Calculated properties

r2SCAN on r2SCAN+rVV10 geometries run on substrate-free brookite-type TiO2 film ((001) orientation, 7 cation layers), pristine surface, indexed using lattice parameters 9.2, 5.4 and 5.1 Å (remark: not checked against measurements; these methods wrongly put other TiO2 phases below rutile) finished: energy relative to the bulk rutile (P42/mnm) phase = 226.0 meV per cation, energy of the crystal that it was cut from relative to the bulk rutile (P42/mnm) phase = -28.7 meV per cation